Simulation summary

L12 Ni3Sn, Lu_Sn defect, site fraction 1/8 by r2SCAN → DOS within ~0.4 eV of E_F 0.814 states/eV per atom
LaMnIn5 (No. 123), La_Mn^0 defect, supercell size: 28 atoms by HSE06 → DOS within ~0.4 eV of E_F 0.416 states/eV per atom, degree of spin polarisation around E_F -1.75 %, M_tot per cell 12.1 μ_B, max. atomic spin moment m_s 4.293 μ_B
Ba2CuGe3 (No. 69), V_Ba^0 defect (next to 4 Cu and 8 Ge), supercell size: 24 atoms by PBEsol → DOS within ~0.4 eV of E_F 0.430 states/eV per atom
Sr3Pd7Ag2 (No. 12), Au_Ag defect, site fraction 1/6 by LDA → DOS within ~0.4 eV of E_F 0.433 states/eV per atom
YC2 (No. 12) by SOGGA → DOS within ~0.4 eV of E_F 0.139 states/eV per atom
CoNi5Si6 (No. 25), Si_Ni^0 defect (site 2 of 5), supercell size: 48 atoms by r²SCAN-L → DOS within ~0.4 eV of E_F 0.329 states/eV per atom
Sr2Cu4GeAs3 (No. 115), V_As^0 defect (5-fold site), supercell size: 30 atoms by PBEsol → DOS within ~0.4 eV of E_F 0.351 states/eV per atom
Hf2Ru6C (Fm-3m), neutral Ru-on-Hf antisite, 36-atom cell by TM → DOS within ~0.4 eV of E_F 0.851 states/eV per atom
PtCu6Zn (No. 123) by BEEF-vdW → DOS within ~0.4 eV of E_F 0.275 states/eV per atom
YRh2GaSi (P4/nmm) by rev-vdW-DF2 → DOS within ~0.4 eV of E_F 0.570 states/eV per atom
Rh7Pt5 (No. 12) by HSE03 → DOS within ~0.4 eV of E_F 1.189 states/eV per atom
Zr2Pd9Cu (No. 123), Y_Zr defect, site fraction 1/4 by HSE06 → DOS within ~0.4 eV of E_F 0.449 states/eV per atom
VNbO4 (No. 113), H_O defect (next to 2 Nb and 1 V), 12.5% H-doped by rSCAN → DOS within ~0.4 eV of E_F 0.246 states/eV per atom, degree of spin polarisation around E_F 96.71 %, M_tot per cell 5 μ_B, max. atomic spin moment m_s 2.121 μ_B
IrRh2Zn (No. 119), Rh_Zn^0 defect, supercell size: 32 atoms by optPBE-vdW → DOS within ~0.4 eV of E_F 0.874 states/eV per atom
Au3Ag4Sn2 (No. 12), V_Au^0 defect (next to 6 Ag, 3 Au and 3 Sn), supercell size: 36 atoms by r2SCAN → DOS within ~0.4 eV of E_F 0.301 states/eV per atom
RuIrCu2Al8 (No. 89) by PBEsol → DOS within ~0.4 eV of E_F 0.442 states/eV per atom
CrIr3 (No. 221), Ge_Cr defect, site fraction 1/8 by r2SCAN → DOS within ~0.4 eV of E_F 0.685 states/eV per atom, degree of spin polarisation around E_F 31.39 %, max. atomic spin moment m_s 2.505 μ_B
CuAl2-type FeGe2, Bi_Ge defect, site fraction 1/16 by HSE06 → DOS within ~0.4 eV of E_F 0.280 states/eV per atom, degree of spin polarisation around E_F 19.24 %, M_tot per cell 18.93 μ_B, max. atomic spin moment m_s 2.836 μ_B
Ti4MoRh11 (No. 123), middle dopant pair by HSE06 → DOS within ~0.4 eV of E_F 0.639 states/eV per atom
IrIn3 (No. 136), Hg_In defect (2-fold site), site fraction 1/24 by PBEsol → DOS within ~0.4 eV of E_F 0.327 states/eV per atom
Ti2NbP (No. 63) by PBEsol → DOS within ~0.4 eV of E_F 0.708 states/eV per atom, isotropic shear modulus μ (Hill approximation) 91.56 GPa, VRH-averaged elastic modulus E 234.4 GPa, largest normal-mode wavenumber at the simulation cell's Brillouin-zone center 421.4 cm⁻¹, isotropic Poisson ratio (VRH) 0.280, longitudinal wave velocity of the polycrystalline aggregate 7.063 km/s
Cr3Si-type Nb3Pt, Cr_Pt defect, site fraction 1/8 by PBEsol → DOS within ~0.4 eV of E_F 0.985 states/eV per atom
PbO2 (No. 62), Cd_Pb defect, 25% Cd-doped by OFR2 → DOS within ~0.4 eV of E_F 0.840 states/eV per atom
FeCo2Ni2 (No. 107), Au_Ni defect (next to 4 Fe and 8 Ni), 25% Au-doped by rev-vdW-DF2 → DOS within ~0.4 eV of E_F 1.053 states/eV per atom, degree of spin polarisation around E_F -54.50 %, M_tot per cell 13.28 μ_B, max. atomic spin moment m_s 2.625 μ_B
MoSi7C8 (No. 119) by r²SCAN+D3(BJ)-ATM → DOS within ~0.4 eV of E_F 0.074 states/eV per atom, degree of spin polarisation around E_F 52.29 %, max. atomic spin moment m_s 1.095 μ_B
Zn3Al2Si3N8 (No. 6) by OFR2 → DOS within ~0.4 eV of E_F 0.118 states/eV per atom
Cu5Zn6 (No. 71), V_Zn^0 defect (11-fold site), supercell size: 33 atoms by r2SCAN (remark: doubtful) → DOS within ~0.4 eV of E_F 0.282 states/eV per atom
Y3PSb2 (No. 12) by BEEF-vdW → DOS within ~0.4 eV of E_F 0.179 states/eV per atom
Y4SnSbSe2 (No. 10) by HSE06 → DOS within ~0.4 eV of E_F 0.242 states/eV per atom, isotropic shear modulus μ (Hill approximation) 41.89 GPa, VRH-averaged elastic modulus E 103.8 GPa, isotropic Poisson ratio (VRH) 0.239, longitudinal wave velocity of the polycrystalline aggregate 4.589 km/s, transverse sound velocity v_t of the polycrystalline aggregate 2.686 km/s
MoRh3Al2 (P4/mmm), Ni substituting for Rh (13-fold site), 1 in 12 by r²SCAN+rVV10 → DOS within ~0.4 eV of E_F 0.405 states/eV per atom
SrRuSn3 (I4mm) by HSE06 (remark: doubtful: a reported test of magnetic order or of stability may not show what is said of it) → DOS within ~0.4 eV of E_F 0.527 states/eV per atom
TaIr2Cu (P4/mmm), Hf substituting for Ta, 1 in 8 by LDA → DOS within ~0.4 eV of E_F 0.272 states/eV per atom